{"formula": "monoclinic ZnMnSi₂O₆", "sg": "P2₁/c", "xc": "r²SCAN+U", "modulus of rigidity [GPa]": 52, "tensile modulus [GPa]": 132}
{"formula": "monoclinic Li₂Ga₂TeSe₃", "sg": "C2", "xc": "r2SCAN", "modulus of rigidity [GPa]": 18, "tensile modulus [GPa]": 47}
{"formula": "monoclinic Mg₆Se₅S", "sg": "C2/m", "xc": "r²SCAN+rVV10", "modulus of rigidity [GPa]": 49, "tensile modulus [GPa]": 120}
{"formula": "orthorhombic Sr₃Zn₃Al₂", "sg": "Cmcm", "xc": "r2SCAN", "modulus of rigidity [GPa]": 23, "tensile modulus [GPa]": 57}